DFT results

* (11$\bar{2}$0) TaWN$_{2}$ surface in P3m1, 6.1 Å thick layer: DFT (PBEsol) electron affinity 3.93 eV
* (1 0 0) Cd$_{3}$SSe$_{2}$ surface in Imm2, 8.6 Å thick layer: DFT (r2SCAN) electron affinity 4.20 eV
* (0 1 0) In$_{2}$AlPSb$_{2}$ surface in Imm2, 8.8 Å thick layer: DFT (PBE) electron affinity 4.10 eV
* CaAl$_{2}$Si$_{2}$, (11-20) film, approximately 8 Å thick, with Mg on the outermost Ca sites: DFT (PBE) electron affinity 4.18 eV
* Ga$_{2}$PSb, (11-20) film, ≈8-Å-thick layer, film plane {110} in the underlying cubic frame, outermost Sb exchanged for Bi: DFT-LDA electron affinity 4.04 eV
* Bi$_{2}$InSbTe$_{6}$ in Pm, sheet, number of layers: 2: hybrid DFT (HSE06) (remark: doubtful) electron affinity 4.96 eV
* (1 1 0) BPC$_{2}$ surface in P222$_{1}$, 5.7 Å thick layer: vdW-DF-cx electron affinity 4.60 eV
* Sb$_{2}$S$_{3}$ in R$\bar{3}$m, sheet, number of layers: 2: r2SCAN+D3(BJ) electron affinity 5.03 eV